| formula | space group | method | result | observed |
|---|---|---|---|---|
| Hf3CoGe3 | C2/m | r²SCAN | bulk modulus B_0 154 GPa | - |
| cubic NiP2 | Pa-3 | r²SCAN | formation energy -0.43 eV/atom | NiP2 (C2/c): formation enthalpy = -129.3 kJ/mol (298 K, relative to white phosphorus) |
| La3TeS2 | P-3m1 | r²SCAN+rVV10 | shear modulus 37 GPa; elastic modulus 95 GPa | - |
| BCTSe | Ama2 | Boltzmann equation in r²SCAN+rVV10 | r2SCAN BTE coherent share of κ_lat at 300 K 11.71 %; κ_L anisotropy (max/min) at 300 K from the r²SCAN phonon BTE 1.44; 300 K lattice thermal conductivity (LTC) in the lowest-κ direction from r2SCAN Boltzmann transport calculations 1.08 W/(m·K); mean ratio of phonon line width to phonon frequency at 300 K (DFT-BTE, r2SCAN) 4.62 %; r2SCAN BTE lattice thermal conductivity at 300 K, averaged over x, y and z 1.33 W/(m·K) | - |